{"compound": "CuPdO3", "space_group": "C2/m, No. 12", "method": "Meep, on r2SCAN+U with the gap of HSE06", "extinction ratio of the wire grid at 248 nm [dB]": 35.0, "WGP transmission T (λ = 248 nm) [%]": 44}
{"compound": "Cu3Ag", "space_group": "P4/nmm", "method": "Meep, on r2SCAN", "extinction ratio of the wire grid at 248 nm [dB]": 19.4, "WGP transmission T (λ = 248 nm) [%]": 42}
{"compound": "CdTiN2", "space_group": "Pna21", "method": "Meep, on r2SCAN with the gap of HSE06", "extinction ratio of the wire grid at 248 nm [dB]": 46.4, "WGP transmission T (λ = 248 nm) [%]": 39}
{"compound": "NaVN2", "space_group": "I-42d, No. 122", "system": "gap: HSE06, wavelength: 248, period: 100, width: 30, height: 150", "method": "Meep, on r2SCAN with the gap of HSE06", "extinction ratio of the wire grid at 248 nm [dB]": 19.6, "WGP transmission T (λ = 248 nm) [%]": 48}